First-principles data

Q: What does LDA give for the point defect Zn(In) in triclinic H2InAsO5 (P-1, triclinic) (1/4 substitution) (remark: doubtful: it includes the strain energy of another functional's geometry)?
A: The substitutional energy is 2.60 eV.